Simulation summary

[r2SCAN] 4H-SiC [P63mc], S on C's site next to interstitial N, 4H polytype, charge -1, on the C site with 4 Si at 1.88 to 1.90 Å: q_Bader(Si) averaged over 2 atoms 1.7 Å from the defect center = 2.78 e, q_Bader(Si) averaged over 2 atoms 2.7 Å from the defect center = 2.78 e, q_Bader(C) averaged over 4 atoms 2.7 Å from the defect center = -2.71 e, q_Bader(Si) for one atom 2.8 Å from the defect center = 2.73 e, q_Bader(Si) for one atom 2.9 Å from the defect center = 2.73 e, q_Bader(C) for one atom 3.6 Å from the defect center = -2.71 e